| Crystal | Space group | Case | Theory | Average high-frequency dielectric constant | Directionally averaged long-wavelength refractive index |
|---|---|---|---|---|---|
| SiSSe | P3m1 | +1.5% shear strain between [1-100] and [0001] | DFT (LDA) | 8.990 | 2.998 |